{"compound": "tetragonal PZT 50/50 (Pb2ZrTiO6)", "space_group": "I4mm, #107", "method": "GLLB-SC", "reciprocal of the direction-averaged inverse hole effective mass [m₀]": 0.642}
{"compound": "orthorhombic TiZrHf2O8", "space_group": "Pmm2, #25", "system": "at 15 GPa", "method": "optB88-vdW", "remark": "doubtful: the differences between the cells may be largely numerical noise or rounding", "reciprocal of the direction-averaged inverse hole effective mass [m₀]": 1.248}
{"compound": "monoclinic zinc pyroarsenate (Zn2As2O7)", "space_group": "C2/m, #12", "system": "+1.2% (010) biaxial strain", "method": "GGA-PBE", "reciprocal of the direction-averaged inverse hole effective mass [m₀]": 1.633, "energy relative to the unstrained structure [meV atom⁻¹]": 1.269, "mean in-plane normal stress in the tension-positive convention [GPa]": 1.703}
{"compound": "tetragonal Sn2PbSrO6", "space_group": "P4/mmm, #123", "method": "GGA-PBEsol", "remark": "doubtful", "reciprocal of the direction-averaged inverse hole effective mass [m₀]": 1.315}
{"compound": "Hf2ZrS2Se4", "system": "sheet, +0.75% uniaxial strain in its plane, at right angles to a shortest lattice vector", "method": "LDA", "reciprocal of the direction-averaged inverse hole effective mass [m₀]": 0.193}
{"compound": "orthorhombic GaAlCu2O4", "space_group": "Imm2, #44", "system": "-0.5% (001) biaxial strain", "method": "GGA-PBEsol", "remark": "doubtful", "reciprocal of the direction-averaged inverse hole effective mass [m₀]": 2.243}
{"compound": "monoclinic Al3Ga2InP6", "space_group": "Pm, #6", "method": "GGA-PBEsol", "reciprocal of the direction-averaged inverse hole effective mass [m₀]": 0.297, "shear modulus (VRH average) [GPa]": 44.70, "VRH Young's modulus [GPa]": 113.5, "Poisson's ratio (Voigt–Reuss–Hill average)": 0.270, "Vickers hardness HV from an empirical formula [GPa]": 6.750}
{"compound": "tetragonal K4OI2", "space_group": "I4/mmm, #139", "system": "+2% (100) biaxial strain, out-of-plane dimension fixed", "method": "GGA-PBE", "remark": "doubtful: the differences between the cells may be largely numerical noise or rounding", "reciprocal of the direction-averaged inverse hole effective mass [m₀]": 1.756}
{"compound": "monoclinic MoWO4", "space_group": "Cm, #8", "system": "at 4 GPa", "method": "PBE+D3(BJ)", "reciprocal of the direction-averaged inverse hole effective mass [m₀]": 0.417}
{"compound": "ZrPtGe", "space_group": "F-43m", "method": "GGA-PBE", "reciprocal of the direction-averaged inverse hole effective mass [m₀]": 0.394, "shear modulus (VRH average) [GPa]": 60.28, "VRH Young's modulus [GPa]": 160.0, "elastic stiffness c11 [GPa]": 210.2, "elastic stiffness c12 [GPa]": 126.0}
{"compound": "monoclinic ScSbSeTe2", "space_group": "P21/m, #11", "system": "-4.5% (001) biaxial strain", "method": "GGA-PBEsol", "reciprocal of the direction-averaged inverse hole effective mass [m₀]": 0.533}
{"compound": "CaMgAsBr", "space_group": "Pmm2", "method": "GGA-PBE", "remark": "doubtful", "reciprocal of the direction-averaged inverse hole effective mass [m₀]": 1.822}
{"compound": "molybdenum disulphide (MoS2)", "system": "nanosheet, under an in-plane biaxial strain of +2.4%", "method": "non-SCC DFTB+LJ (tight binding)", "reciprocal of the direction-averaged inverse hole effective mass [m₀]": 0.590, "energy relative to the unstrained structure [meV atom⁻¹]": 23.61, "avg. in-plane σ2D (tension > 0) [N/m]": 4.903}
{"compound": "corundum-type gallium(III) oxide", "system": "+2% [0001] uniaxial strain", "method": "LDA", "reciprocal of the direction-averaged inverse hole effective mass [m₀]": 1.293, "energy relative to the unstrained structure [meV atom⁻¹]": 3.497, "axial stress under uniaxial loading (tensile positive) [GPa]": 5.842}
{"compound": "orthorhombic NaPF4", "space_group": "Cmcm, #63", "system": "same cell size and shape as NaBF4", "method": "GGA-PBEsol", "reciprocal of the direction-averaged inverse hole effective mass [m₀]": 2.992}
{"compound": "monoclinic Ga4P3As", "space_group": "Cm, #8", "method": "GGA-PBEsol", "reciprocal of the direction-averaged inverse hole effective mass [m₀]": 0.176, "shear modulus (VRH average) [GPa]": 50.48, "VRH Young's modulus [GPa]": 125.3, "Poisson's ratio (Voigt–Reuss–Hill average)": 0.241, "Vickers hardness HV from an empirical formula [GPa]": 7.623}
{"compound": "orthorhombic BeS2", "space_group": "Cccm, #66", "method": "GGA-PBEsol", "reciprocal of the direction-averaged inverse hole effective mass [m₀]": 0.237}
{"compound": "hexagonal MoWTe4", "space_group": "P-6m2, #187", "method": "GLLB-SC", "reciprocal of the direction-averaged inverse hole effective mass [m₀]": 0.527}
{"compound": "cubic cesium lithium chromate (CsLiCrO4)", "space_group": "F-43m, #216", "system": "+1.5% (111) biaxial strain", "method": "GGA-PBE", "remark": "doubtful", "reciprocal of the direction-averaged inverse hole effective mass [m₀]": 2.741}
{"compound": "orthorhombic WMo3Te8", "space_group": "Imm2, #44", "method": "rev-vdW-DF2", "remark": "doubtful", "reciprocal of the direction-averaged inverse hole effective mass [m₀]": 1.526}
{"compound": "trigonal TiSi3C4", "space_group": "P3m1, #156", "method": "LDA", "reciprocal of the direction-averaged inverse hole effective mass [m₀]": 0.592}
{"compound": "hexagonal Mo2SSe3", "space_group": "P-6m2, #187", "system": "+1.5% (0001) biaxial strain", "method": "PBE+D3(BJ)", "reciprocal of the direction-averaged inverse hole effective mass [m₀]": 0.937, "energy relative to the unstrained structure [meV atom⁻¹]": 5.977, "mean in-plane normal stress in the tension-positive convention [GPa]": 3.375}
{"compound": "Ba2ZnN2", "space_group": "I4/mmm", "method": "PBEsol+D3", "reciprocal of the direction-averaged inverse hole effective mass [m₀]": 0.619}
{"compound": "orthorhombic Pb2SbNbO6", "space_group": "Amm2, #38", "method": "GGA-PBE", "reciprocal of the direction-averaged inverse hole effective mass [m₀]": 0.881}